r2SCAN+D4 run on Bi2LuLi3S6 in P-3m1 finished: E_f = -1.28 eV atom⁻¹
r2SCAN+rVV10 run on AlS in R3m finished: mass per unit volume = 2.25 g/cm³, energy above the convex hull of competing phases = 39 meV per atom, crystal binding energy relative to isolated atoms = 4.42 eV atom⁻¹